WC run on cubic caesium germanium iodide finished: theoretical band gap = 0.35 eV [experiment: CsGeI3 (R3m): band gap = 1.63 eV]
PBEsol run on SnSi₃CGe₃ (Amm2, No. 38), +1% uniaxial strain along [010] finished: density of states within about 0.2 eV of the Fermi level = 0.245 states/eV per atom
PBEsol run on cristobalite-type boron phosphate finished: shear modulus (Hill average) = 62.29 GPa, Young's modulus (Hill average) = 141.6 GPa, elastic constant C11 = 149.3 GPa, elastic constant C12 = -29.54 GPa, elastic constant C13 = 55.76 GPa
PBEsol run on Al₁₂MoCrTi₂ (P4/mmm, No. 123) finished: net magnetic moment = 0.10 μB per atom